Computed values

PtSSe (space group P3m1), substitutional Sn on the Pt site (SnPt), 1 in every 9 substituted by rev-vdW-DF2 → lattice parameter a 3.677 angstrom, length of lattice vector c 5.251 angstrom, doped-site bond distance d_avg, averaged over the 6 nearest neighbours 2.622 angstrom, relative change in mean atomic volume 6.544 %
Pt2Si(101) slab (space group I4/mmm), 9.9 Å thick by PBEsol (remark: doubtful: it includes the strain energy of another functional's geometry) → surface energy 1.49 J/m^2
MgHgZn2S4(11-20) slab (space group P3m1), 5.9 Å thick by PET-OMat-S (machine-learned potential) → surface energy 0.35 J/m^2
InI (space group Cmcm) by BLYP (remark: doubtful: it includes the strain energy of another functional's geometry) → E_form -0.51 eV atom⁻¹; vs experiment: formation enthalpy -116 kJ/mol (298 K)
Bi2O2Se(101) slab (space group I4/mmm), 11.1 Å thick by PBEsol → electron affinity 3.28 eV
HfNb2CN2 (space group C2/m) by r²SCAN → mean atomic volume 11.3 Å³/atom
AgCuI2 (space group P2_1/m), sheet, 1 ML by revPBE+D3(BJ) → calculated VBM–CBM gap 1.98 eV
ordered W0.25Mo0.75Se2 (space group P-6m2), substitutional Nb on the Mo site (NbMo) (site 1 of 2), 1 in every 9 substituted by PBE0 (remark: doubtful) → M_tot per cell 0.500 μB, highest spin magnetic moment among all atomic sites 0.174 μB
GaAl4P3As2 (space group Imm2) by MS2 → calculated direct band gap 1.811 eV
Mo3S4Se2 (space group Cm), sheet, layer count 2 by PBE+D3(BJ) → cleavage energy 0.58 J/m^2
NiSi (space group Pmmn), (010) surface, 6.5 Å film by vdW-DF2 → electronic density of states near the Fermi level (within about 0.2 eV) 0.362 states/eV per atom
GaAl3B2As5P (space group Cm) by PET-OMat-S (machine-learned potential) → mean atomic volume 19.6 Å³/atom
Mg3GaAlO6 (space group R3m), neutral O vacancy (VO) (site 3 of 6), relative to the pure elements, supercell of 44 atoms by SevenNet-0+D3(BJ) (machine-learned potential) → ΔE_f 6.14 eV
CoAg(11-20) slab (space group R-3m), 6.7 Å thick by PBE (remark: doubtful: it includes the strain energy of another functional's geometry) → surface energy 1.31 J/m^2
ZrScHg6 (space group P-6m2), neutral Sc on the Hg site (site 1 of 2), 24-atom cell, chemical potentials of the pure elements by vdW-DF (remark: doubtful: it includes the strain energy of another functional's geometry) → ΔE_f -0.51 eV
PtAu (space group R-3m) by PBEsol (remark: doubtful: it includes the strain energy of another functional's geometry) → E_form 0.05 eV atom⁻¹
Ge3Si2C3 (space group P3m1), neutral interstitial O atom (O_i), simulation box of 32 atoms by PBEsol → electronic density of states near the Fermi level (within about 0.4 eV) 0.121 states/eV per atom
B3 MgO(110) slab, 8.0 Å thick by HSE06@PBE → valence band maximum below the vacuum level 6.79 eV; vs experiment: MgO (Fm-3m): ionisation energy 9.1 eV (UPS)
Hf2ZrS3Se3 (space group P3m1), Cl substituting for S (site 3 of 3), 1 in 12 by rev-vdW-DF2 → energy of substitution 0.01 eV
SrZrBi2 (space group R-3m) by PET-OMat-S (machine-learned potential) → elastic stiffness coefficient c44 37.43 GPa, Poisson's ratio (Hill) 0.333, isotropic aggregate V_P 3.019 km s⁻¹, transverse wave speed c_T in a polycrystalline solid 1.511 km s⁻¹, Debye temperature derived from elastic moduli 158.1 K
Li2Zn2PAs (space group R3m), neutral As vacancy, under +1.2% of biaxial strain in the (0001) plane ({111} on the underlying cubic axes), 24-atom cell, from the pure elements by PET-OMat-S (machine-learned potential) → ΔE_f 2.70 eV
KO3Br(11-20) slab (space group R3m), 9.1 Å thick by r²SCAN → calculated direct band gap 4.763 eV
ZrTiN(010) slab (space group Cmmm), 3.8 Å thick by LDA → electronic density of states near the Fermi level (within about 0.2 eV) 1.014 states/eV per atom
Zr2N(001) slab (space group P4_2/mnm), 8.2 Å thick by r²SCAN (remark: doubtful: it includes the strain energy of another functional's geometry) → surface energy 2.38 J/m^2